First-principles data

Calculations on C on Si's site next to a vacancy of O in α-quartz SiO2 [P3221] (charge +2, atom: C with 3 O at 1.27 to 1.29 Å, part of the defect) with r2SCAN ΔSCF (remark: such values missed their lab check; an unsure alignment; less sure, as charge may have moved towards the hole) yield a C 1s BE shift referenced to the carbon-on-silicon defect with charge 0 of 1.69 eV.